Computed values

CuF8Na5 (space group Cmmm, orthorhombic) | HSE06 hybrid DFT | calculated bandgap 3.97 eV
Ni6GaSn (space group P4/mmm) | r2SCAN meta-GGA | calculated bandgap 0.00 eV
GaLa2MnO6 (space group P21/c, monoclinic) | HSE06 hybrid DFT | calculated bandgap 2.45 eV
Cu4P2Sr (space group R-3m, rhombohedral) | HSE06 hybrid DFT | calculated bandgap 0.00 eV
Ba2Mg2Sb2O (space group P63/mmc) | r2SCAN+rVV10 | calculated bandgap 1.18 eV
Al6CaCu6 (space group Immm, orthorhombic) | r2SCAN meta-GGA | calculated bandgap 0.00 eV
FrNa2Be6(BO3)5 (space group C2) | r2SCAN meta-GGA | calculated bandgap 4.93 eV
MgO4V2 (space group I41/a, tetragonal) | HSE06 hybrid DFT | calculated bandgap 2.80 eV